Computed values

With LAK on r2SCAN geometries, we obtain for a Zn atom (bonded to 4 O; 3.06 Å from the defect) at an O vacancy holding one H (charge -1; as H on metal; the missing O was bonded to 1 In, 1 Ga and 1 Zn; nearest metals In at 2.0 Å, Zn at 2.0 Å, Ga at 2.0 Å, Ga at 3.0 Å and Zn at 3.7 Å) in low-density amorphous InGaZnO4 (4.75 g/cm³) (remark: such values missed their lab check; a learned potential made the glass; it may ionize in a larger cell; metals trap two of the electrons, and in HSE06 such forms are almost never as stable as charge +1) a C_Q(⁶⁷Zn) of 29.4 MHz.